Computed values

We ran r²SCAN on a hydroxyl's H at interstitial H (charge -1; with two electrons trapped on metals) in non-crystalline In–Ga–Zn oxide with [In]:[Ga]:[Zn] = 10:1:1 (remark: such values missed their lab check, which had only other elements; a learned potential made the glass; most sites may ionize in a larger cell; some sites aren't minima in HSE06; most sites include a lasting rearrangement of the glass; most sites are probably less stable than at charge +1) and found that its size of the quadrupole coupling C_Q of ²H (mean over the 7 sites where its O is bonded to 3 In) is 0.259 MHz. We ran r²SCAN on an H on metal at an O vacancy holding one H (charge -1; with two electrons trapped on metals) in amorphous InZnO_x (In/Zn = 1/3) (remark: such values missed their lab check, which had only other elements; a learned potential made the glass; most sites may ionize in a larger cell; some sites include a lasting rearrangement of the glass; most sites are probably less stable than at charge +1) and found that its site-averaged ²H NMR quadrupolar coupling magnitude C_Q (9 sites) is 0.065 MHz, its lowest absolute value of C_Q(²H) across 9 sites is 0.041 MHz, its upper end of the range of ²H C_Q magnitudes at 9 sites is 0.082 MHz, its 1σ scatter of absolute ²H C_Q values over 9 sites is 0.013 MHz, its size of the quadrupole coupling C_Q of ²H (mean over the 4 sites where it's bonded to 1 In and 1 Zn) is 0.070 MHz and its size of the quadrupole coupling C_Q of ²H (mean over the 4 sites where it's bonded to 2 Zn) is 0.062 MHz. When an H on metal at an O vacancy holding one H (charge +1) in amorphous In-Ga-Zn oxide (In:Ga:Zn = 1:3:6) is calculated with r²SCAN (remark: such values missed their lab check, which had only other elements; a learned potential made the glass; some sites include a lasting rearrangement of the glass), the site-averaged ²H NMR quadrupolar coupling magnitude C_Q (12 sites) is 0.056 MHz, the lowest absolute value of C_Q(²H) across 12 sites is 0.025 MHz, the upper end of the range of ²H C_Q magnitudes at 12 sites is 0.088 MHz and the 1σ scatter of absolute ²H C_Q values over 12 sites is 0.019 MHz. We ran HSE06 on r²SCAN geometries on an H on metal at interstitial H (charge -1) in InGaZnO$_4$ in a low-density amorphous state at 4.75 g/cm³ (remark: such values missed their lab check, which had only other elements; a learned potential made the glass; some sites aren't minima in HSE06; some sites include a lasting rearrangement of the glass; most sites probably have a lower form) and found that its site-averaged ²H NMR quadrupolar coupling magnitude C_Q (32 sites) is 0.062 MHz, its lowest absolute value of C_Q(²H) across 32 sites is 0.035 MHz, its upper end of the range of ²H C_Q magnitudes at 32 sites is 0.093 MHz, its 1σ scatter of absolute ²H C_Q values over 32 sites is 0.014 MHz, its size of the quadrupole coupling C_Q of ²H (mean over the 8 sites where it's bonded to 1 Ga) is 0.076 MHz and its size of the quadrupole coupling C_Q of ²H (mean over the 3 sites where it's bonded to 1 Ga and 1 Zn) is 0.064 MHz. We ran LAK on r²SCAN geometries on a hydroxyl's H at interstitial H (charge -1; with two electrons trapped on metals) in amorphous InGaO_x (In/Ga = 3/1) (remark: such values missed their lab check, which had only other elements; a learned potential made the glass; most sites may ionize in a larger cell; some sites aren't minima in HSE06; some sites include a lasting rearrangement of the glass; most sites are probably less stable than at charge +1) and found that its site-averaged ²H NMR quadrupolar coupling magnitude C_Q (15 sites) is 0.241 MHz, its lowest absolute value of C_Q(²H) across 15 sites is 0.091 MHz, its upper end of the range of ²H C_Q magnitudes at 15 sites is 0.301 MHz, its 1σ scatter of absolute ²H C_Q values over 15 sites is 0.058 MHz, its size of the quadrupole coupling C_Q of ²H (mean over the 6 sites where its O is bonded to 2 In) is 0.265 MHz and its size of the quadrupole coupling C_Q of ²H (mean over the 5 sites where its O is bonded to 3 In) is 0.194 MHz. We ran LAK on r²SCAN geometries on an H on metal at an O vacancy holding one H (charge +1) in non-crystalline In–Ga–Zn oxide with [In]:[Ga]:[Zn] = 2:3:1 (remark: such values missed their lab check, which had only other elements; a learned potential made the glass; some sites include a lasting rearrangement of the glass) and found that its site-averaged ²H NMR quadrupolar coupling magnitude C_Q (6 sites) is 0.081 MHz, its lowest absolute value of C_Q(²H) across 6 sites is 0.064 MHz, its upper end of the range of ²H C_Q magnitudes at 6 sites is 0.103 MHz and its 1σ scatter of absolute ²H C_Q values over 6 sites is 0.016 MHz. When an H on metal at an O vacancy holding two H (charge +2) in non-crystalline In–Ga–Zn oxide with [In]:[Ga]:[Zn] = 5:1:6 is calculated with LAK on r²SCAN geometries (remark: such values missed their lab check, which had only other elements; a learned potential made the glass; some sites include a lasting rearrangement of the glass), the site-averaged ²H NMR quadrupolar coupling magnitude C_Q (4 sites) is 0.068 MHz, the lowest absolute value of C_Q(²H) across 4 sites is 0.055 MHz, the upper end of the range of ²H C_Q magnitudes at 4 sites is 0.088 MHz and the 1σ scatter of absolute ²H C_Q values over 4 sites is 0.015 MHz. We ran r²SCAN on a hydroxyl's H at interstitial H (charge +1) in non-crystalline In–Ga–Zn oxide with [In]:[Ga]:[Zn] = 4:1:1 (remark: such values missed their lab check, which had only other elements; a learned potential made the glass; some sites aren't minima in HSE06; some sites include a lasting rearrangement of the glass) and found that its size of the quadrupole coupling C_Q of ²H (mean over the 5 sites where its O is bonded to 3 In) is 0.238 MHz. We ran LAK on r²SCAN geometries on an H on metal at interstitial H (charge -1) in amorphous GaZnO_x (Ga/Zn = 5/1) (remark: such values missed their lab check, which had only other elements; a learned potential made the glass; some sites include a lasting rearrangement of the glass; most sites probably have a lower form) and found that its site-averaged ²H NMR quadrupolar coupling magnitude C_Q (8 sites) is 0.076 MHz, its lowest absolute value of C_Q(²H) across 8 sites is 0.040 MHz, its upper end of the range of ²H C_Q magnitudes at 8 sites is 0.119 MHz and its 1σ scatter of absolute ²H C_Q values over 8 sites is 0.024 MHz. When an H on metal at an O vacancy holding two H (charge 0) in amorphous InZnO_x (In/Zn = 2/1) is calculated with r²SCAN (remark: such values missed their lab check, which had only other elements; a learned potential made the glass; some sites aren't minima in HSE06), the site-averaged ²H NMR quadrupolar coupling magnitude C_Q (4 sites) is 0.057 MHz, the lowest absolute value of C_Q(²H) across 4 sites is 0.046 MHz, the upper end of the range of ²H C_Q magnitudes at 4 sites is 0.076 MHz and the 1σ scatter of absolute ²H C_Q values over 4 sites is 0.014 MHz. We ran r²SCAN on an H on metal at an O vacancy holding one H (charge -1; with two electrons trapped on metals) in amorphous GaZnO_x (Ga/Zn = 1/5) (remark: such values missed their lab check, which had only other elements; a learned potential made the glass; some sites may ionize in a larger cell; most sites are probably less stable than at charge +1) and found that its site-averaged ²H NMR quadrupolar coupling magnitude C_Q (6 sites) is 0.058 MHz, its lowest absolute value of C_Q(²H) across 6 sites is 0.038 MHz, its upper end of the range of ²H C_Q magnitudes at 6 sites is 0.095 MHz and its 1σ scatter of absolute ²H C_Q values over 6 sites is 0.022 MHz. We ran LAK on r²SCAN geometries on an H on metal at an O vacancy holding two H (charge +2) in non-crystalline In–Ga–Zn oxide with [In]:[Ga]:[Zn] = 1:3:2 (remark: such values missed their lab check, which had only other elements; a learned potential made the glass; some sites include a lasting rearrangement of the glass) and found that its site-averaged ²H NMR quadrupolar coupling magnitude C_Q (6 sites) is 0.071 MHz, its lowest absolute value of C_Q(²H) across 6 sites is 0.032 MHz, its upper end of the range of ²H C_Q magnitudes at 6 sites is 0.108 MHz and its 1σ scatter of absolute ²H C_Q values over 6 sites is 0.026 MHz. When a hydroxyl's H at interstitial H (charge +1) in non-crystalline In–Ga–Zn oxide with [In]:[Ga]:[Zn] = 2:2:1 is calculated with HSE06 on r²SCAN geometries (remark: such values missed their lab check, which had only other elements; a learned potential made the glass; some sites include a lasting rearrangement of the glass), the site-averaged ²H NMR quadrupolar coupling magnitude C_Q (32 sites) is 0.233 MHz, the lowest absolute value of C_Q(²H) across 32 sites is 0.124 MHz, the upper end of the range of ²H C_Q magnitudes at 32 sites is 0.300 MHz, the 1σ scatter of absolute ²H C_Q values over 32 sites is 0.043 MHz, the size of the quadrupole coupling C_Q of ²H (mean over the 3 sites where its O is bonded to 2 Ga) is 0.207 MHz and the avg. absolute ²H QCC (C_Q, 3 sites, attached O bonded to 1 Ga + 1 Zn) is 0.260 MHz. When an H on metal at an O vacancy holding two H (charge 0) in non-crystalline In–Ga–Zn oxide with [In]:[Ga]:[Zn] = 4:2:3 is calculated with LAK on r²SCAN geometries (remark: such values missed their lab check, which had only other elements; a learned potential made the glass), the site-averaged ²H NMR quadrupolar coupling magnitude C_Q (10 sites) is 0.062 MHz, the lowest absolute value of C_Q(²H) across 10 sites is 0.035 MHz, the upper end of the range of ²H C_Q magnitudes at 10 sites is 0.097 MHz and the 1σ scatter of absolute ²H C_Q values over 10 sites is 0.020 MHz. When an H on metal at an O vacancy holding one H (charge +1) in non-crystalline In–Ga–Zn oxide with [In]:[Ga]:[Zn] = 3:1:1 is calculated with HSE06 on r²SCAN geometries (remark: such values missed their lab check, which had only other elements; a learned potential made the glass; some sites include a lasting rearrangement of the glass), the size of the quadrupole coupling C_Q of ²H (mean over the 3 sites where it's bonded to 1 In and 1 Zn) is 0.047 MHz. We ran r²SCAN on an H on metal at an O vacancy holding one H (charge -1; with two electrons trapped on metals) in amorphous InZnO_x (In/Zn = 1/5) (remark: such values missed their lab check, which had only other elements; a learned potential made the glass; most sites may ionize in a larger cell; most sites are probably less stable than at charge +1) and found that its site-averaged ²H NMR quadrupolar coupling magnitude C_Q (5 sites) is 0.056 MHz, its lowest absolute value of C_Q(²H) across 5 sites is 0.037 MHz, its upper end of the range of ²H C_Q magnitudes at 5 sites is 0.067 MHz and its 1σ scatter of absolute ²H C_Q values over 5 sites is 0.013 MHz.